According to DFT-r2SCAN, an O atom (bonded to 1 Ga and 2 Zn; 2.91 Å from the defect) at an O vacancy holding two H (charge 0; as two H on metals; the missing O was bonded to 2 In and 1 Zn; nearest metals In at 2.0 Å, Zn at 2.1 Å, In at 2.1 Å, Zn at 3.6 Å and Zn at 3.6 Å) in amorphous InGaZnO4 of low density (5.53 g/cm³) (remark: such values missed their lab check; a learned potential made the glass) has a ¹⁷O quadrupolar coupling constant C_Q of 5.11 MHz and an asymmetry η_Q of the quadrupole coupling tensor of 0.55.